Simulation summary

At the HSE06 on r2SCAN geometries level, a Ga atom (bonded to 5 O; to 4 O without the defect; 3.71 Å from the defect) at an O vacancy holding one H (charge +1; as H on metal; the missing O was bonded to 2 Ga and 1 Zn; nearest metals Zn at 2.0 Å, Ga at 2.5 Å, Ga at 3.3 Å, In at 3.6 Å and In at 3.7 Å) in low-density a-InGaZnO4 (ρ = 4.75 g/cm³) (remark: such values missed their lab check; a learned potential made the glass; includes a lasting rearrangement of the glass; the sign means little, as η is near 1) shows a quadrupole coupling C_Q of ⁷¹Ga of -21.6 MHz.